Computed values

When a two-dimensional crystal of InSbSSe₂ (P3m1, No. 156) (N = 3 layers) is calculated with rVV10, the cleavage energy is 0.43 J m⁻².
We ran r2SCAN+D3(BJ) on a sheet of Nb3S4 (P-3m1) (2 layers) and found that its cleavage energy is 0.51 J m⁻².
We ran rVV10 on a two-dimensional crystal of W₄TaS₈Se₂ (Cm, No. 8) (N = 2 layers) and found that its cleavage energy is 0.49 J m⁻².
We ran rVV10 on a two-dimensional crystal of CoTeI (C2/m, No. 12) (N = 3 layers) and found that its cleavage energy is 0.40 J m⁻².